DFT results

Ag4SiGeS6 (P1), +2% uniaxial strain along [100], other dimensions held by r²SCAN => energy relative to the unstrained cell 2.100 meV/atom, uniaxial stress, positive in tension 1.646 GPa
Cr₈InGa (P4/m, No. 83), shear strain of +4.5% between the [110] and [001] directions by PET-OMat-S (machine-learned potential) => energy relative to the unstrained cell 7.097 meV/atom, shear stress 4.030 GPa